When the reaction Al* + 3 F* + CF3COOH(g) → Al vacancy + AlF2(CF3COO)(g) + HF(g) at a top Al atom (originally bonded to 6 F) on alpha-AlF$_{3}$ (01$\bar{1}$2), 6-fold coordinated site (1.92 nm² surface cell) is calculated with rev-vdW-DF2//r2SCAN+rVV10 (remark: r2SCAN+rVV10 missed its lab check on which materials etch), the overall reaction energy per atom removed is 4.66 eV.

We ran LDA on Sc-doped polar orthorhombic HfO$_{2}$ (Pca2₁) with Sc on 6.25% of cation sites and charge-compensating vacancies on 1.56% of O sites ((001) thin film, 0% epitaxial strain, one Hf$_{30}$Sc$_{2}$O$_{63}$ SQS supercell, lowest unconstrained path found for ferroelectric switching of 32 f.u.) (remark: not checked against measurements; the path passes a structure below both polar states) and found that its switching barrier is 32.7 meV per formula unit.

We ran r²SCAN on the $\mathrm{B_{Ga}}$–$\mathrm{Fe_{Ga}}$ center in GaN (charge 0, C1 symmetry, local vibrational mode: the 3rd highest of 7) (remark: may lie within the host's longitudinal optical band) and found that its harmonic wavenumber is 754 cm-1 and its harmonic wavenumber (¹⁰B in place of ¹¹B at the defect's B) is 767 cm-1.

We ran rev-vdW-DF2 on CH$_{3}$CH(CH$_{3}$)OH* → CH$_{3}$CH(CH$_{2}$)OH* + H* on ethylbenzene-precovered Ru(0001) (1.3 molecules/nm²) (1.59 nm² cell, PhEt: ethylbenzene) (remark: this method missed its lab check on clean surfaces' barriers; the clean surface's cell may differ in width) and found that its energy of the transition state less that on the clean surface, both relative to the gas is 0.25 eV.

We ran HSE06 on r2SCAN+rVV10 geometries on a free-standing (100) film of 6 cation layers cut from antipolar orthorhombic (Pbca) HfO2 (indexed on a 10.0 × 5.2 × 5.0 Å cell, with 2 H2O taken up on each face per 26 Å² cell) (remark: the same calculation in r2SCAN+rVV10 missed its lab check; the bare film is only metastable) and found that its energy change from the bare film (per H2O taken up, negative if favorable) is -1.631 eV.

We ran RPBE ΔSCF on r2SCAN+rVV10 geometries on a surface Mo atom (bonded to 10 Mo, and to 2 C of the adsorbate; level with the adsorbate-free surface's top heavy atom) beside intact adsorbed CoCp2 on bare Mo(110) (coverage 0.89 per nm²) (remark: its lab check passed, but had no case like this; partly dissociated, with a bond stretched by over 18%) and found that its core-level Mo 3d5/2 binding energy (from the Fermi level, calibrated to one measured line) is 227.75 eV and its core-level Mo 3d5/2 binding-energy shift (relative to the substrate's own line) is -0.15 eV.

When a Cl atom (bonded to Cl) of intact adsorbed Cl2 on adsorbate-free β-Si$_{3}$N$_{4}$(0001) (adsorption density 0.67 nm⁻²) is calculated with r2SCAN on r2SCAN+rVV10 geometries (remark: the surface is metastable, as it has a lower form; at best metastable, as a reacted form is lower; less sure, as electrons probably drifted into a level that the hole pulls down), the Bader charge of Cl (with the core hole, counting its charge) is 0.25 e and the adsorbate's gain of Bader electrons with the core hole (which overstates the charge transfer) is 0.55.

When interstitial hydrogen in amorphous indium gallium zinc oxide (In:Ga:Zn = 4:1:1) (174-atom model no. 6, E$_{F}$ = E$_{CBM}$, chemical potential from ½H$_{2}$) is calculated with HSE (remark: a learned potential made the glass; the activation energy is too high, to judge by measurements), the lowest formation energy plus long-range migration barrier (charge +1) is -0.17 eV.

When the band of the Mo-N stretch of N bonded to two C and Mo (3 modes per cell) at the reacting site after the step O-H* + Mo(NMe2)4 → O-Mo(NMe2)3* + HNMe2 on (101)-oriented alpha-cristobalite SiO$_{2}$ with 4.9 Q3 Si-OH surface sites per nm² (cell area 1.6 nm²) is calculated with rev-vdW-DF2 (remark: not checked against measurements; the product may have lower forms; less sure, as it couples to atoms that were held), the infrared intensity (per cell, field normal to the surface) is 11 km/mol.

When Pt on Si's site next to interstitial Na in diamond cubic Si [Fd-3m] (in its lowest form at each charge) is calculated with DD-r2SCAN (remark: the spin is unsure), the transition level above valence band (+1/0) is 0.51 eV, the pressure coefficient of the transition level's height above the valence band (+1/0) is 0 meV/GPa and the pressure coefficient of the transition level's depth below the conduction band (+1/0) is -17 meV/GPa.

We ran DD-r2SCAN on the point defect $\mathrm{Au_{Si}}$ in zinc-blende SiGe [F$\bar{4}$3m, no. 216] (ordered alloy, ground-state structure in each charge state) (remark: the spin is unsure; not checked against measurements) and found that its transition level above valence band (0/-1) is 0.48 eV, its pressure coefficient of the transition level's height above the valence band (0/-1) is 0 meV/GPa and its pressure coefficient of the transition level's depth below the conduction band (0/-1) is -16 meV/GPa.

When 1.3×10²¹ cm⁻³ Tl-doped SiC (polytype 4H, P63mc, Si-site dopant fraction 2.78%) (neutral dopants periodically arranged on hexagonal sites (4 C neighbors, symmetry 3m), undoped lattice constants from r2SCAN, SOC omitted) is calculated with r²SCAN (remark: not checked against measurements; another form is close in energy, and other methods may prefer it), the shift of the conduction band edge on doping (aligned at the host's cores) is 0.111 eV, the spectral weight kept by the conduction band edge is 95 %, the share of the conduction band edge on Tl is 1.4 % and the spin splitting of the conduction band edge (minority minus majority) is 0.014 eV.

When the product complex of the gas-phase abstraction AlH(CH3)2 + O → AlH(CH2)(CH3) + OH (triplet) is calculated with ωB97X-D3(BJ), the C-H distance (bond that the reaction breaks) is 3.29 Å, the C-H Mayer bond order (bond that the reaction breaks) is 0.00, the O-H distance (bond that the reaction forms) is 0.96 Å and the O-H Mayer bond order (bond that the reaction forms) is 0.95.

When the reaction [Mn(H$_{2}$O)$_{6}$]³⁺ + H$_{3}$SiO$_{4}$⁻ ⇌ [Mn(H$_{3}$SiO$_{4}$)(H$_{2}$O)$_{5}$]²⁺ + H$_{2}$O in aqueous solution (ligand, in any protonation state: silicate) is calculated with ωB97M-V/SMD//B3LYP-D4 with no outer waters (remark: this method missed its lab check; the method's mean absolute error on like measurements is 9.3 log units), the log10 of the binding constant at 25 °C is 26.6 and the standard Gibbs energy of reaction at 25 °C is -151.6 kJ/mol.

When an O vacancy near the interface of amorphous HfO2 on amorphous In2O3 (2.0 Å into the amorphous HfO2 from interface 1, at a site bonded to 3 Hf + 1 In) is calculated with r²SCAN (remark: one site in one model; shallow levels aren't counted; a lower state of another sort isn't counted; a lower structure may be missing), the stable charge across the gap of amorphous In2O3 is 2 e.

When a nitrogen dangling bond with three Ga neighbours plus an added Cl atom, near the interface of Si$_{3}$N$_{4}$ grown on the polar faces of Al$_{0.25}$Ga$_{0.75}$N (at a depth of 1.0 Å in Al$_{0.25}$Ga$_{0.75}$N, measured from interface 2 between its N face (000$\bar{1}$) and Si$_{3}$N$_{4}$) is calculated with HISS (remark: one site in one model; the site was built around H, so may be tight; a lower structure may be missing; the passivant also bonds to other atoms; not checked against measurements), the passivation reaction energy (negative if exothermic) exchanging atoms with Cl2 molecules (Fermi level at mid-gap of Al0.25Ga0.75N) is 1.23 eV and the passivation reaction energy (negative if exothermic) from HCl, releasing 1/2 H2 (Fermi level at mid-gap of Al0.25Ga0.75N) is 2.25 eV.

When a C atom (bonded to N and 3 C; one of 2 alike) of intact adsorbed SiH2(NHtBu)2 on structurally distorted (100)-oriented cubic TaN with a bare surface (adsorption density 0.65 nm⁻²) is calculated with r2SCAN on r2SCAN+rVV10 geometries (remark: the thin slab distorts; the surface is metastable, as it has a lower form), the Bader charge of C (ground state) is 0.35 e and the range of the initial-state C 1s shifts over the like atoms (highest less lowest) is 0.07 eV.

When the $\mathrm{O_{i}}$–$\mathrm{O_{i}}$ center in cubic Y$_{2}$O$_{3}$ (charge -1, spin 1/2, about C1 symmetry, nucleus: Y with 7 O at 2.26 to 2.36 Å, 2.26 Å from the atom with the most spin) is calculated with HSE (remark: this charge is never the stable one; the isotropic part lacks core polarization), the principal ⁸⁹Y hyperfine value (smallest in size) is 7.84 MHz, the principal ⁸⁹Y hyperfine value (middle in size) is 8.98 MHz and the principal ⁸⁹Y hyperfine value (largest in size) is 9.57 MHz.

We ran r2SCAN ΔSCF on r2SCAN+rVV10 geometries on a surface Zn atom (bonded to 3 O, and to N of the adsorbate; 1.3 Å below the adsorbate-free surface's top heavy atom) beside intact adsorbed trisilylamine on hydroxylated (0001) slab of wurtzite ZnO (bridging OH: 5.6 nm⁻²) (adsorption density 0.92 nm⁻²) (remark: its lab check passed, but had no case like this; the slab has an unscreened polarization field; the slab's own field lowers the top's lines by roughly 0.2 eV against the substrate's; its calibration, in a metal, may not carry over; at best metastable, as a reacted form is lower; a bond of the surface opens) and found that its core-level Zn 2p3/2 binding energy (from the vacuum level of the adsorbate-free surface, calibrated to one measured line) is 1024.52 eV.

When an O vacancy near the interface of amorphous SiO$_{2}$ on single-layer MoS$_{2}$ (4.1 Å from interface 1 in a-SiO$_{2}$, coordinated by 2 Si) is calculated with HISS (remark: one site in one model; one charge is only metastable; includes a wider rearrangement of the stack; the same calculation in HSE06 missed its lab check), the transition level above valence band of monolayer MoS2 (+2/0) is -0.36 eV.

We ran r2SCAN with a full core hole on an O atom (of a hydroxyl; neighbours Zn at 2.09 Å (which has 4 O), In at 2.16 Å (6 O), Zn at 2.18 Å (6 O); H at 0.977 Å; 0.98 Å from the defect) at interstitial H (charge +1; as a hydroxyl; nearest metals Zn at 2.4 Å, Zn at 2.6 Å, In at 2.7 Å, In at 2.7 Å and In at 2.8 Å) in a-InGaZnO (In:Ga:Zn = 2:2:1) (broadening of 1 eV, energy axis shifted so the ZnO peak matches experiment) (remark: such values missed their lab check; a learned potential made the glass) and found that its onset of the O K-edge absorption (where the cross-section reaches 0.25 Mb) is 533.34 eV, its centroid of the O K-edge absorption (over 528 to 548 eV) is 539.37 eV, its peak energy of the O K-edge absorption (1st of 3 peaks) is 536.7 eV, its peak energy of the O K-edge absorption (2nd of 3 peaks) is 539.3 eV and its peak energy of the O K-edge absorption (3rd of 3 peaks) is 545.4 eV.

When PtAl$_{2}$ [Fm$\bar{3}$m, no. 225] is calculated with r²SCAN, the mean Bader charge of Pt is -4.03 e and the mean Bader charge of Al is 2.02 e.

We ran HSE06 at r2SCAN's lattice on the $\mathrm{Nb_{Zr}}$–$\mathrm{Si_{Zr}}$ center in monoclinic ZrO$_{2}$ [P2$_{1}$/c, no. 14] (charge +1, C1 symmetry, local vibrational mode: the 2nd highest of 2, mainly a stretch of O-Si) (remark: its lab check passed, but had no case like this) and found that its harmonic wavenumber is 876 cm-1.

We ran r2SCAN+rVV10 on F-covered Rh(100) at a coverage of 20.9 F atoms/nm², starting from the clean surface (1.15 nm² surface cell) (remark: a rebuilt layer, which a real surface needn't reach; its electronic state is in doubt; r2SCAN+rVV10's magnetism here may be an artefact; this method missed its lab check on level shifts) and found that its work function is 8.58 eV and its change in work function from the unmodified surface is 3.38 eV.

When gaseous CoCp(NMe3) (name: (cyclopentadienyl)(trimethylamine)cobalt) is calculated with binary-encounter-Bethe (BEB) theory on G0W0 levels//ωB97X-D3(BJ) (remark: not checked against measurements), the total electron-impact ionization cross section at 50 eV is 28.1 Å², the total electron-impact ionization cross section at 70 eV is 29.9 Å², the total electron-impact ionization cross section at 100 eV is 29.4 Å², the total electron-impact ionization cross section at 200 eV is 24.2 Å², the total electron-impact ionization cross section at 500 eV is 14.8 Å² and the total electron-impact ionization cross section at 1000 eV is 9.12 Å².

When the splitting of surface-bound Co(CH$_{2}$CHCH$_{2}$)(CO)$_{3}$ into adsorbed Co(CH$_{2}$CHCH)(CO)$_{3}$ and one hydrogen adatom on the silicon-terminated (111) face of CoSi$_{2}$ precovered with 6.1 cobalt atoms per square nanometer (surface cell area 1.49 nm²) is calculated with RPBE//rev-vdW-DF2 (remark: it binds differently on the clean surface; further bonds break past the saddle), the energy of the transition state less that on the clean surface, both relative to the gas is -0.69 eV.

When the $\mathrm{F_{O}}$–$\mathrm{Si_{La}}$ center in hexagonal La$_{2}$O$_{3}$ (charge +1, spin 1/2, on the O site with 6 La at a mean 2.73 Å, about C1 symmetry, nucleus: La with 7 O at 2.40 to 2.86 Å, 3.8 Å from the atom with the most spin) is calculated with PBEsol on HSE06 geometries (remark: hardly checked against measurements for such a metal; this charge is never the stable one; the cell is far too small for this state; the orbital term is left out, and may be large; the isotropic part lacks core polarization), the isotropic ¹³⁹La hyperfine coupling a is 35.8 MHz and the axial ¹³⁹La hyperfine coupling b (A∥ = a + 2b) is 10.3 MHz.

When interstitial O next to a vacancy of Zr in Zr4Al3 [P6/mmm] (vacancy on the 2d Zr site) is calculated with PBEsol + defect scattering theory (remark: not checked against measurements; only metastable, as the same atoms are lower as a pair), the residual resistivity in the dilute limit (averaged over directions) is 46.9 μΩ cm per at.%.

We ran GGA-PBEsol on the band of the antisymmetric Hf-N stretch of NH2 bonded to Hf (2 modes per cell) at the reacting site before the step N-H* + N-Hf(NH2)3* → (N)2Hf(NH2)2* + NH3 (earlier: HfCl4 binds at N-H and loses Cl as HCl, then NH3 replaces the grafted group's Cl with NH2, releasing HCl (three times)) on AlN(10$\bar{1}$0) with all Al on-top sites singly occupied by NH$_{2}$ and all N on-top sites by H (cell area 0.9 nm²) (remark: another conformer than in r2SCAN+rVV10) and found that its mean length of the stretching bonds is 2.069 Å.

When the reaction Zr(CH3)2* + H* → Zr(CH3)* + CH4* on Si-terminated ZrSi2(021) (axes c < a < b) is calculated with RPBE//rev-vdW-DF2 (remark: this method puts whole depositions too far uphill), the reaction energy (each species adsorbed separately) is -0.37 eV.

When fcc Cu Σ27 (115)[1$\bar{1}$0] STGB with Ru (1.0 solute atoms/nm²) is calculated with r²SCAN (remark: this method missed its lab check; may depend on the cell's size), the segregation energy from its most stable site in bulk Cu (negative if bound) (most stable site) is -0.19 eV.

When the reaction Al(CH3)2Cl* → Al(CH3)Cl* + CH3* on Al-terminated RuAl(100) precovered with 1.9 PF3 per nm² (1.07 nm² cell) is calculated with rev-vdW-DF2 (remark: this method missed its lab check on clean surfaces' barriers; the surface itself rearranges), the energy of the transition state relative to the gas-phase reactant is -1.23 eV and the energy of the transition state less that on the clean surface, both relative to the gas is -0.33 eV.